[r2SCAN with semicore states] amorphous InGaZnO4, O atom (bonded to 2 In and 2 Ga at 1.88 to 2.63 Å), defect-free, quenched sample 7 (remark: such values missed their lab check; a learned potential made the glass): ¹⁷O quadrupolar coupling constant C_Q = -2.97 MHz
[RPBE//rev-vdW-DF2] reaction Ru(PF3)5(g) + 5 (CH3)3CNH2(g) → Ru(s) + 5 CH3CCH(g) + 5 HCN(g) + 5 PH3(g) + 15 HF(g) (remark: this method missed its lab check, putting depositions too far uphill): E_elec(products) − E_elec(reactants) = 30.88 eV, reaction free energy ΔG(T = 200 °C, pi = 1 bar for each gas) = 10.01 eV, reaction free energy ΔG(T = 300 °C, pi = 1 bar for each gas) = 6.28 eV, reaction free energy ΔG(T = 400 °C, pi = 1 bar for each gas) = 2.56 eV
[LAK] substitutional C_O in a TiN(111)/o-Hf0.5Zr0.5O2/TiN(111) stack, 1.4 Å from the terminating plane of the electrode at interface 1, local bonding 3 Ti + 1 Zr, density per area 6.3×10¹³ cm⁻² (remark: one site in one model; the defect moves or rebonds away from this site): number of electrons the electrode gains from the defect, from Bader analysis = -0.41, Bader effective charge of the C atom (negative = electrons gained) = -2.15 e
[r2SCAN+rVV10] 1,3-dimethylimidazol-2-ylidene adsorbed on amorphous HfO2 with 6.7 OH per nm², non-dissociative adsorption, θ = 0.84 nm⁻² (remark: one small patch, and a learned potential made the glass): energy cost of deforming the surface to its adsorbed geometry = 0.45 eV, deformation energy of the adsorbate = 0.06 eV, interaction energy of the deformed adsorbate and surface = -2.23 eV, adsorption energy contribution from nonlocal vdW correlation = -0.53 eV
[ωB97X-D3(BJ)] gas-phase reaction SiBr4 + HI → SiBr3I + HBr: change in entropy from reactants to products at 298 K and 1 bar = 10.7 J/(mol K), zero-point energy difference (products minus reactants) = 1.1 kJ mol⁻¹
[transition-state theory on r2SCAN+rVV10] amorphous Si3N4 with 4.3 NH2 and 4.3 NH per nm², (cyclopentadienyl)trimethoxohafnium adsorbed on a full inhibitor layer of acetic acid (bound by AcOH + NH2* → C2H3O2* + NH3; 4.3 per nm²), 1.16 nm² cell, gas at 10 Pa (remark: not checked against measurements; one patch of a glass that a learned potential made; the slab has a lower form; with estimated vibrations): log10 of the equilibrium site occupancy (fraction of sites) by the intact molecule at 250 °C, neglecting reactions = -12.4
[rev-vdW-DF2] Mo_3 cluster on monolayer MoTe2, most favorable adsorption geometry found, cluster unreacted with the surface (remark: the same calculation in r2SCAN+rVV10 missed its lab check; an atom lies within the surface; includes the cost of raising sunken adatoms to the surface; the flat form isn't level): average adatom–adatom binding energy per atom of the cluster, isolated-adatom reference (positive = attractive) = -0.66 eV
[HISS] wurtzite GaN (space group P63mc), Sc on Ga's site next to a vacancy of Ga, net spin 2 μB at charge -1 and 1 μB at charge -2 (remark: such values missed their lab check): Franck–Condon energy EFC in final charge state -1, from the ground-state geometry of initial charge state -2 = 0.71 eV, Huang–Rhys factor in charge state -1, starting from the geometry of charge state -2 = 16, ħω_eff, charge state q = -1, along the -1/-2 configuration coordinate = 38 meV, Franck–Condon energy EFC in final charge state -2, from the ground-state geometry of initial charge state -1 = 0.74 eV, Huang–Rhys factor in charge state -2, starting from the geometry of charge state -1 = 16, ħω_eff, charge state q = -2, along the -1/-2 configuration coordinate = 41 meV
[HSE06-D3//r2SCAN+rVV10] Si(OEt)4 adsorbed on bare bixbyite In2O3(111), non-dissociative adsorption, θ = 0.56 nm⁻² (remark: not checked against measurements): binding energy to the surface (negative if bound) = -2.39 eV
[optB86b-vdW] van der Waals stack of two oppositely oriented PtS2 monolayers in the AbC AcB arrangement, anion sites in capitals, lowest plane first, at a biaxial strain of -4% (remark: not checked against measurements): theoretical VBM–CBM gap = 1.14 eV
[ωB97M-V without VV10//ωB97X-D3(BJ)] gaseous InMe(NH2)2, name: diamido(methyl)indium: dipole moment = 1.33 D
[CCSD(T)//ωB97X-D3(BJ)] the gas-phase dissociative electron attachment e⁻ + n-C4H10 → CH3CHCH2CH3⁻ + H, parent molecule: butane (remark: not checked against measurements): thermodynamic threshold (T = 0 K) = 4.29 eV
[ωB97M-V//r2SCAN+rVV10] methylated a-SiO2 slab modeling SiOCH, bearing 2.8 Si-CH3 groups and 1.4 OH groups per nm², bis(cyclopentadienyl)ruthenium adsorbed on a full inhibitor layer of butylphosphonic acid (bound by BuPO3H2 + OH* → PC4H10O3* + H2O; 0.7 per nm²), supercell area of 1.45 nm² (remark: not checked against measurements; one patch of a glass that a learned potential made; the slab may have a lower form): energy of molecular adsorption, with negative values meaning bound = -0.82 eV
[r2SCAN] C interstitial at the (-5 -3 4)/(-3 2 1) asymmetric GB (31°) of θ-CuAl2, stability rank 3 (of 95 sites, from the most stable down) by ML interatomic potential, 0.91 solute atoms per nm² of area: shortest C-Al contact = 2.02 Å, Voronoi volume of the C solute = 9.8 Å^3
[CCSD(T)//ωB97X-D3(BJ)] gaseous c-C2H4O, name: ethylene oxide: vertical ionization potential = 10.76 eV, adiabatic ionisation potential (AIP) = 10.52 eV
[r2SCAN ΔSCF on HSE06 geometries] Si4O5N2/Si(001) interface, Si atom (bonded to 1 O at 1.61 Å, 1 N at 2.02 Å and 2 Si at 2.39 to 2.54 Å; 3.9 Å from the defect's centre; 0.5 Å into the amorphous Si4O5N2 from the interface) at a Si vacancy (charge 0; 1.8 Å into the Si from the interface) in a stack (remark: atoms' shifts narrowly missed their lab check; one small model of the interface; atoms move off their sites; the frozen core made Si's shifts 12% too large in test molecules): Si 2p BE shift vs. the same atom without the defect = 0.50 eV